At the DFT (r2SCAN) level, cubic Cs₂Ba₂(CO₃)₃ (#199) shows a shear modulus of 15.3 GPa, a Young's modulus of 40.8 GPa, a Poisson ratio of 0.33, a density of 4.30 g/cm³, a hydrostatic bulk modulus of 40.9 GPa and a universal anisotropy index of 0.67. At the DFT (r2SCAN) level, monoclinic Y₂Ti₃Si₄ (#14) shows a shear modulus of 83.7 GPa, a Young's modulus of 203 GPa, a Poisson ratio of 0.21, a density of 4.47 g/cm³, a hydrostatic bulk modulus of 117 GPa and a universal anisotropy index of 0.12.